Calculated properties

IrNi₂Se₆ [C2/m, no. 12] by r²SCAN+rVV10 -> average QTAIM charge of Ni 0.48 e, average QTAIM charge of Ir 0.25 e, average QTAIM charge of Se -0.20 e
Bi₃In₂La [Cmmm, no. 65] by r²SCAN+rVV10 -> average QTAIM charge of La 1.28 e, average QTAIM charge of In 0.15 e, average QTAIM charge of Bi -0.52 e
Cl₂NiO₆Se₂Sr₂ [P2₁/c, no. 14] by r²SCAN+U -> average QTAIM charge of Sr 1.69 e, average QTAIM charge of Ni 1.33 e, average QTAIM charge of Se 2.03 e, average QTAIM charge of Cl -0.76 e, average QTAIM charge of O -1.21 e
Cr₃Te₈V [P-1, no. 2] by r²SCAN+rVV10 -> average QTAIM charge of Cr 0.93 e, average QTAIM charge of V 1.15 e, average QTAIM charge of Te -0.49 e
Ga₂SrZn [Pnma, no. 62] by r2SCAN -> average QTAIM charge of Sr 1.36 e, average QTAIM charge of Zn -0.21 e, average QTAIM charge of Ga -0.58 e
Ru₄VZr₅ [P4/mmm, no. 123] by r2SCAN -> average QTAIM charge of Zr 1.42 e, average QTAIM charge of V -0.57 e, average QTAIM charge of Ru -1.63 e
FrHgCmSe3 [Cmcm] by r²SCAN+rVV10 -> average QTAIM charge of Fr 0.82 e, average QTAIM charge of Hg 0.24 e, mean net Bader charge per curium atom 1.78 e, average QTAIM charge of Se -0.95 e
Fr4HgP2 [R-3m] by r²SCAN+rVV10 -> average QTAIM charge of Fr 0.70 e, average QTAIM charge of Hg -0.30 e, average QTAIM charge of P -1.24 e
Au₈Cu₂Pd₃ [P2/m, no. 10] by r2SCAN -> average QTAIM charge of Pd 0.07 e, average QTAIM charge of Cu 0.37 e, average QTAIM charge of Au -0.12 e
Na2RuNbO6 [P21/c] by r2SCAN -> average QTAIM charge of Na 0.89 e, average QTAIM charge of Ru 2.20 e, average QTAIM charge of Nb 2.85 e, average QTAIM charge of O -1.14 e
CuAu8Ga2 [C2/m] by r2SCAN -> average QTAIM charge of Cu 0.24 e, average QTAIM charge of Au -0.21 e, average QTAIM charge of Ga 0.72 e
BiSc₂Te [R3m, no. 160] by r²SCAN+rVV10 -> average QTAIM charge of Sc 1.51 e, average QTAIM charge of Bi -1.62 e, average QTAIM charge of Te -1.41 e